In3P2As (100) [No. 44], 8.3 Å film / PET-OMat-S (machine-learned potential) / surface formation energy 0.5 J m⁻²
wurtzite boron phosphide (10-10), 8.3 Å film / DFT-LDA (remark: doubtful: it includes the strain energy of another functional's geometry) / surface formation energy 1.8 J m⁻²
scrutinyite-type tin dioxide (001), 5.3 Å film / LAK (remark: doubtful: it includes the strain energy of another functional's geometry) / surface formation energy 1.6 J m⁻²
GaAlN2 (010) [No. 26], 10.9 Å film / DFT (PBE) (remark: doubtful: it includes the strain energy of another functional's geometry) / surface formation energy 1.8 J m⁻²